Calculated properties

Task: estimate the PBE result for the point defect Hf_{Ta} (3-fold site) in Nb2Ta2C3 (R3m) (1/8 substitution) (remark: doubtful: it includes the strain energy of another functional's geometry).
Answer: substitution energy -0.46 eV

Task: estimate the SevenNet-0 (machine-learned potential) result for Sb substituting for Si (site 5 of 5) in CSi5 (P-6m2) (1 in 30).
Answer: substitution energy 0.65 eV

Q: What does WC give for Se substituting for N (site 2 of 4) in Ga5AlN4As2 (P3m1) (1 in 12) (remark: doubtful: it includes the strain energy of another functional's geometry)?
A: The substitution energy is 0.28 eV.

Task: estimate the PET-OMat-S (machine-learned potential) result for Ge substituting for Al (4-fold site) in SrAl4 (I4/mmm) (1 in 20).
Answer: substitution energy -0.03 eV

Task: estimate the revTPSS result for the point defect Ge_{Pb} in SiPb (P6_3mc) (1/18 substitution) (remark: doubtful: it includes the strain energy of another functional's geometry).
Answer: substitution energy -0.77 eV

Q: What does revPBE give for the point defect Ga_{Si} (site 2 of 4) in SiO2 (silica) (P1) (1/8 substitution) (remark: doubtful: it includes the strain energy of another functional's geometry)?
A: The substitution energy is 5.62 eV.

Q: What does PBE give for the point defect Mg_{In} in cubic indium nitride (1/16 substitution)?
A: The substitution energy is -0.25 eV.

Q: What does PBE give for Ge substituting for In (site 2 of 2) in InGaAlN3 (Cm) (1 in 6)?
A: The substitution energy is -0.03 eV.

Task: estimate the WC result for the point defect Br_{Te} (next to 3 V) in VWS2Te2 (P3m1) (1/8 substitution) (remark: doubtful: it includes the strain energy of another functional's geometry).
Answer: substitution energy -0.90 eV

Task: estimate the optB88-vdW result for the point defect Te_{Se} (site 3 of 3) in ordered WS0.5Se1.5 (P-6m2) (1/18 substitution) (remark: doubtful: it includes the strain energy of another functional's geometry).
Answer: substitution energy 1.01 eV

Task: estimate the PBEsol+D3(BJ) result for the point defect Ge_{Sn} in rutile tin dioxide (P4_2/mnm) (1/8 substitution) (remark: doubtful: it includes the strain energy of another functional's geometry).
Answer: substitution energy 0.42 eV

Task: estimate the PBE result for the point defect Ga_{Al} in chalcopyrite copper aluminum disulfide (I-42d) (1/8 substitution).
Answer: substitution energy 0.95 eV

Task: estimate the revTPSS result for the point defect Pb_{As} (8-fold site) in Hf2SiAs3 (P-4m2) (1/12 substitution) (remark: doubtful: it includes the strain energy of another functional's geometry).
Answer: substitution energy 2.49 eV

Task: estimate the SevenNet-0 (machine-learned potential) result for the point defect C_{N} (site 10 of 16) in ordered Si1.25Ge1.75N4 (P1) (1/16 substitution).
Answer: substitution energy 2.77 eV

Q: What does MACE-MPA-0 (machine-learned potential) give for the point defect Ge_{As} (site 3 of 3) in Ga6PNAs3Sb (P1) (1/12 substitution)?
A: The substitution energy is 0.88 eV.

Q: What does PBE give for the point defect Cd_{Al} in Al (aluminum) (Fm-3m) (1/27 substitution) (remark: doubtful)?
A: The substitution energy is 0.54 eV.

Task: estimate the MACE-MPA-0 (machine-learned potential) result for the point defect Zn_{Ni} (4-fold site) in Ni2LaAs2 (Cmme) (1/12 substitution).
Answer: substitution energy 0.55 eV

Q: What does MACE-MPA-0 (machine-learned potential) give for the point defect Ga_{Si} in PdHfSi (Pnma) (1/8 substitution)?
A: The substitution energy is 0.75 eV.

Q: What does LDA give for the point defect O_{N} (next to 6 Sc) in AlSc5N6 (C2/m) (1/12 substitution) (remark: doubtful: it includes the strain energy of another functional's geometry)?
A: The substitution energy is -2.95 eV.

Q: What does PET-OMat-S (machine-learned potential) give for the point defect Ga_{Sn} (site 2 of 3) in ordered Sn0.3Si0.7 (R3m) (1/12 substitution)?
A: The substitution energy is -0.25 eV.

Task: estimate the WC result for the point defect Pb_{Li} in LiKTe (P4/nmm) (doped at 1 in 8, biaxially strained by +1.5% in the (001) plane) (remark: doubtful: it includes the strain energy of another functional's geometry).
Answer: substitution energy 3.14 eV

Task: estimate the PBE+D2 result for S substituting for N (next to 3 Si) in Ge3Si3N8 (P-6) (1 in 16) (remark: doubtful: it includes the strain energy of another functional's geometry).
Answer: substitution energy 4.65 eV

Q: What does r2SCAN+D4 give for Bi substituting for Te (site 1 of 3) in a sheet of Sb4S3Te3 (1 in 6) (remark: doubtful: it includes the strain energy of another functional's geometry)?
A: The substitution energy is 1.23 eV.

Q: What does r2SCAN+D3(BJ) give for the point defect N_{Se} in BiSb3SeTe5 (R3m) (1/4 substitution)?
A: The substitution energy is 2.61 eV.